Crystal & Case & Functional & Remark & Result \\
\hline
unsupported (011) nanosheet comprising 8 cationic layers of orthorhombic Pca21-HfO2 & polar axis along c, each face with 1 × (2 N substituted for 3 O) per 37 Å² surface cell & LDA on r²SCAN+rVV10 geometries & not checked against measurements; includes the effect of the field from its faces' net charge & excess energy normalised to surface area, averaged over both sides, taking the crystal and free NH3 and H2O at 0 K as zero 3.842 J/m2; energy above the monoclinic bulk (space group P21/c), with NH3 and H2O referenced to the free molecules at 0 K 1161.8 meV per cation \\
a free-standing (011) film of 3 cation layers cut from antipolar orthorhombic (Pbca) Hf0.5Zr0.5O2 & indexed on a 10.0 × 5.2 × 5.1 Å cell, Hf and Zr in alternate planes, bare & one-shot HSE06 on r²SCAN+rVV10 orbitals and geometries & not checked against measurements; the film left that phase as it relaxed, and what it became depends on the search & surface excess energy per unit area relative to the parent crystal, averaged over both sides 1.331 J/m2; total energy relative to the bulk m-phase (P21/c) 1065.5 meV per cation \\
unsupported (011) nanosheet comprising 8 cationic layers of orthorhombic Pca21-ZrO2 & polar axis along c, 1×2 cell, OH⁻ added to the positive face and H⁺ to the negative face, 1 of each per 76 Å² cell & one-shot HSE06 on r²SCAN+rVV10 orbitals and geometries & not checked against measurements; includes the effect of the field from its faces' net charge & surface excess energy per unit area relative to the parent crystal and gaseous H2O at 0 K, averaged over both sides 1.229 J/m2; total energy referenced to the bulk monoclinic (P21/c) crystal and isolated H2O molecules at T = 0 K 425.2 meV per cation \\